Calculated properties

## wurtzite ZnO [P6_3mc, no. 186], sulfur-for-oxygen substitution neighboring a zinc-site vacancy (S_O–V_Zn), charge +1, spin 1/2, about C1 symmetry, nucleus: Zn with 4 O at 1.94 to 1.98 Å, 3.57 Å from the atom with the most spin
HSE results
remark: the sign means little, as η is near 1
zinc-67 nuclear quadrupole coupling constant (NQCC): -4.41 MHz
electric field gradient asymmetry parameter: 0.98

## the transition state of the gas-phase ligand exchange MoO2F2 + BCl3 → MoO2ClF + BCl2F, singlet path
ωB97X-D3(BJ) results
imaginary frequency magnitude: 187 1/cm
net charge of the first reactant fragment from Hirshfeld population analysis: 0.03 e

## amorphous InZnO_x (In/Zn = 2/1), O atom (neighbours In at 2.11 Å (which has 5 O), In at 2.13 Å (5 O), In at 2.14 Å (5 O), Zn at 2.29 Å (3 O); 3.41 Å from the defect) at an O vacancy holding one H (charge -1; as H on metal; the missing O was bonded to 4 In; nearest metals In at 1.7 Å, In at 2.4 Å, In at 2.5 Å, In at 2.5 Å and Zn at 2.8 Å)
r²SCAN results
remark: such values missed their lab check; a learned potential made the glass; it may ionize in a larger cell; metals trap two of the electrons, and in HSE06 such forms are almost never as stable as charge +1; includes a lasting rearrangement of the glass
¹⁷O quadrupole coupling constant (C_Q): 3.42 MHz
quadrupolar asymmetry parameter η_Q: 0.67

## CoSi2(111) without adsorbates, its outer trilayer consisting of one Co plane between two Si planes, Br atom (in Br3Ti; bonded to Ti, and to Si of the surface; one of 2 alike) of reacted TiBr4 (split into Br3Ti (on Co and Si) and Br (on Co and Si)), coverage = 0.91/nm2
RPBE ΔSCF on r2SCAN+rVV10 geometries results
remark: not checked against measurements; other products may be lower
Br 3d5/2 binding energy shift relative to Br bonded to Ti in gas-phase TiBr4 (work function of the adsorbate-free surface added): -2.02 eV

## IrCp(CO)2 adsorbed on Ir(211) precovered with 7.7 CO per nm², 1.82 nm² surface supercell
rev-vdW-DF2 results
remark: an adsorbate's ring lies on the surface, and has nearly left its metal; an adsorbed state may be short-lived
net QTAIM charge on the adsorbate: -0.05 e
ΔΦ (after minus before adsorption): -0.31 eV
highest harmonic vibrational frequency of the adsorbate: 3114 1/cm

## the reaction N2O* → NO* + N* on Ru(0001) precovered with 5.9 Cl per nm², 1.02 nm² cell
RPBE//rev-vdW-DF2 results
energy barrier for the surface reaction from the adsorbed initial state: 0.43 eV
E_a of the reverse step, with the products adsorbed apart as the reference: 2.10 eV
E_a,app (from the gas-phase reactant): 0.27 eV
transition-state destabilisation relative to the clean surface, both energies referenced to the gas (positive = less stable): 0.42 eV

## bare AlN(10-10), surface Al atom (bonded to 3 N, and to C of the adsorbate; 0.2 Å above the adsorbate-free surface's top heavy atom) beside reacted SiMe3(NHSiMe3) (split into C5H16NSi2 (on Al and N) and CH3 (on Al)), coverage 0.59 per nm²
r2SCAN+rVV10 results
remark: other products may be lower
minimum Al–N bond length: 1.90 Å
longest Al–N bond length: 1.99 Å
d(Al–C_ads): 1.99 Å

## underdense amorphous InGaZnO4 of density 4.75 g/cm³, O atom (neighbours Zn at 1.85 Å (which has 3 O), Zn at 1.93 Å (4 O), In at 2.04 Å (4 O); 2.91 Å from the defect) at an O vacancy (charge 0; the missing O was bonded to 1 In and 1 Ga; nearest metals In at 1.6 Å, Ga at 1.6 Å, In at 3.2 Å, Zn at 3.6 Å and Ga at 3.8 Å), 1 eV broadening applied, energy calibrant: measured ZnO peak
r2SCAN with half a core hole results
remark: not checked against measurements; a learned potential made the glass
σ_peak (O K-edge absorption, 1st of 3 peaks): 1.24 Mb
O K-edge absorption cross section at the 2nd of 3 peaks: 0.87 Mb
σ_abs at the 3rd of 3 O K-edge peaks: 0.55 Mb